{"formula": "PbGe7", "sg": "P3m1, #156", "case": "-1% uniaxial strain along [0001]", "xc": "AM05+SOC", "density of states within about 0.2 eV of the Fermi level [states/eV per atom]": 0.138}
{"formula": "SnCd3Se2Te2", "sg": "P4mm, #99", "xc": "DFT (LDA)", "density of states within about 0.2 eV of the Fermi level [states/eV per atom]": 0.284}
{"formula": "WHfS4", "case": "two-dimensional structure", "xc": "DFT (PBE)", "density of states within about 0.2 eV of the Fermi level [states/eV per atom]": 0.546}
{"formula": "NbWS2Se2", "case": "two-dimensional structure, -1.5% biaxial strain in its plane", "xc": "RPBE", "density of states within about 0.2 eV of the Fermi level [states/eV per atom]": 0.584}
{"formula": "BaPdCdCu", "sg": "F-43m, #216", "xc": "LDA (VWN)", "density of states within about 0.2 eV of the Fermi level [states/eV per atom]": 0.419, "mean Fermi velocity [10⁵ m/s]": 6.277}
{"formula": "Ta3CN2", "sg": "Amm2", "case": "+1.5% biaxial strain in the (010) plane", "xc": "revPBE", "remark": "doubtful: the average over energy may be far from the value at the Fermi level itself, and can even change the other way", "density of states within about 0.2 eV of the Fermi level [states/eV per atom]": 0.220}
{"formula": "Ti3Al5", "sg": "Pmmm", "xc": "DFT (PBE)", "density of states within about 0.2 eV of the Fermi level [states/eV per atom]": 0.583}
{"formula": "ordered ZrGa1.5Al1.5", "sg": "I-4m2, #119", "case": "-1.6% biaxial strain in the (001) plane", "xc": "DFT (PBEsol)", "density of states within about 0.2 eV of the Fermi level [states/eV per atom]": 0.233, "energy relative to the unstrained cell [meV/atom]": 7.308, "mean in-plane stress, positive in tension [GPa]": -4.413}